{"compound": "monoclinic CrGaSe3", "space_group": "Cc", "system": "Ti_Cr center, 1 in 6", "method": "r²SCAN+rVV10", "total spin moment ms of the cell [μ_B]": 16, "maximum site-projected spin moment [μ_B]": 3.077}
{"compound": "Sr2As", "space_group": "I4/mmm", "system": "neutral Sr vacancy (9-fold site), 30-atom cell", "method": "r2SCAN", "remark": "doubtful: the moment doesn't fit the electron count, so bands are partly filled on this k-mesh", "total spin moment ms of the cell [μ_B]": 1.111, "maximum site-projected spin moment [μ_B]": 0.047}
{"compound": "tetragonal Cs5AuO2Se", "space_group": "P4/mmm", "system": "neutral Au_Se center, 36-atom cell", "method": "r²SCAN+D4", "total spin moment ms of the cell [μ_B]": 1, "maximum site-projected spin moment [μ_B]": 0.062}
{"compound": "trigonal MgCd4Hg3S8", "space_group": "P3m1", "system": "Sb_Hg center (site 3 of 3), 1 in 9", "method": "r²SCAN+D3(BJ)", "remark": "doubtful: the moment doesn't fit the electron count, so bands are partly filled on this k-mesh", "total spin moment ms of the cell [μ_B]": 0.556, "maximum site-projected spin moment [μ_B]": 0.184}
{"compound": "Sc3In2Al3N8", "space_group": "P2/m", "system": "neutral N interstitial, 32-atom cell", "method": "AM05", "remark": "doubtful: the moment doesn't fit the electron count, so bands are partly filled on this k-mesh", "total spin moment ms of the cell [μ_B]": 0.695, "maximum site-projected spin moment [μ_B]": 0.157}
{"compound": "trigonal Ti2Mo2S7Te", "space_group": "P3m1", "system": "Bi_Ti center (3-fold site), 1 in 8", "method": "r²SCAN+D3(BJ)", "remark": "doubtful", "total spin moment ms of the cell [μ_B]": 1.27}
{"compound": "Hg4Zn2Se3Te3", "space_group": "Pm", "system": "Sb substituting for Te (next to 4 Hg), 1 in 6", "method": "r²SCAN0", "remark": "doubtful", "total spin moment ms of the cell [μ_B]": 0.001, "maximum site-projected spin moment [μ_B]": 0.003}
{"compound": "MgTa2O6", "space_group": "P42/mnm", "system": "Te substituting for Mg, 1 in 4", "method": "r2SCAN", "remark": "doubtful: the moment doesn't fit the electron count, so bands are partly filled on this k-mesh", "total spin moment ms of the cell [μ_B]": 1.63, "maximum site-projected spin moment [μ_B]": 0.286}
{"compound": "orthorhombic Li2BF5", "space_group": "Fddd", "system": "Ge_B center, 1 in 4", "method": "WC", "total spin moment ms of the cell [μ_B]": 1, "maximum site-projected spin moment [μ_B]": 0.518}
{"compound": "Cs2PtH4", "space_group": "P42/mnm", "system": "Fe substituting for Pt, 1 in 4", "method": "r2SCAN", "total spin moment ms of the cell [μ_B]": 2, "maximum site-projected spin moment [μ_B]": 2.137}
{"compound": "Sr3IrO6", "space_group": "P21/c", "system": "neutral O vacancy (site 1 of 3), 40-atom cell", "method": "r2SCAN", "remark": "not the ground state", "total spin moment ms of the cell [μ_B]": 10, "maximum site-projected spin moment [μ_B]": 1.333}
{"compound": "monoclinic AuAgF5", "space_group": "C2/c", "system": "Zn_Ag center, 1 in 4", "method": "r²SCAN+D3(BJ)", "total spin moment ms of the cell [μ_B]": 1, "maximum site-projected spin moment [μ_B]": 0.524}
{"compound": "tetragonal YSeF", "space_group": "P4/nmm", "system": "neutral V_Se center, 24-atom cell", "method": "r²SCAN+rVV10", "total spin moment ms of the cell [μ_B]": 0.074, "maximum site-projected spin moment [μ_B]": 0.004}
{"compound": "monoclinic InAl5Sb6", "space_group": "Pm", "system": "neutral V_Sb center (site 5 of 6), 24-atom cell", "method": "r2SCAN", "remark": "doubtful", "total spin moment ms of the cell [μ_B]": 0.332, "maximum site-projected spin moment [μ_B]": 0.029}
{"compound": "monoclinic Ti3SiO8", "space_group": "P2/m", "system": "neutral V_Ti center (site 1 of 2), 48-atom cell", "method": "optPBE-vdW", "remark": "doubtful: the moment doesn't fit the electron count, so bands are partly filled on this k-mesh", "total spin moment ms of the cell [μ_B]": 2.668, "maximum site-projected spin moment [μ_B]": 0.549}
{"compound": "TiSnPt2Se8", "system": "Fe_Pt center (site 1 of 2) in a sheet, 1 in 6", "method": "r2SCAN", "total spin moment ms of the cell [μ_B]": 2, "maximum site-projected spin moment [μ_B]": 2.172}
{"compound": "tetragonal PH4I", "space_group": "P4/nmm", "system": "Si_P center, 1 in 8", "method": "rVV10", "remark": "doubtful: the moment doesn't fit the electron count, so bands are partly filled on this k-mesh", "total spin moment ms of the cell [μ_B]": 0.849, "maximum site-projected spin moment [μ_B]": 0.074}
{"compound": "BeHgZnS3", "space_group": "Imm2", "system": "Sb substituting for S (next to 2 Be), 1 in 15", "method": "BEEF-vdW", "total spin moment ms of the cell [μ_B]": 0.999, "maximum site-projected spin moment [μ_B]": 0.170}
{"compound": "orthorhombic CsKSb3", "space_group": "Fmmm", "system": "neutral V_K center, 30-atom cell", "method": "r2SCAN", "remark": "doubtful", "total spin moment ms of the cell [μ_B]": 0.000, "maximum site-projected spin moment [μ_B]": 0.000}
{"compound": "4Hc-TaSe2", "space_group": "P63mc", "system": "Cr substituting for Ta (site 1 of 2), 1 in 12", "method": "HISS", "remark": "doubtful: the cells may be in different spin or electronic states, so their differences needn't come from the stated change", "total spin moment ms of the cell [μ_B]": 4.826}
{"compound": "tetragonal AlTiTaO6", "space_group": "P4_2nm", "system": "neutral V_Al center, 36-atom cell", "method": "mBJ", "total spin moment ms of the cell [μ_B]": 3, "maximum site-projected spin moment [μ_B]": 0.695}
{"compound": "reidite (ZrSiO4)", "space_group": "I41/a", "system": "As substituting for O, 1 in 16", "method": "r²SCAN+D3(BJ)-ATM", "total spin moment ms of the cell [μ_B]": 1, "maximum site-projected spin moment [μ_B]": 0.330}
{"compound": "monoclinic In3PAs2", "space_group": "Pm", "system": "Fe_In center (site 3 of 6), 4.17% Fe", "method": "HSE06", "total spin moment ms of the cell [μ_B]": 3, "maximum site-projected spin moment [μ_B]": 3.343}
{"compound": "tetragonal MnPd5S", "space_group": "P4/mmm", "system": "Mg_Mn center, 1 in 4", "method": "HSE06", "total spin moment ms of the cell [μ_B]": 14.79, "maximum site-projected spin moment [μ_B]": 4.432}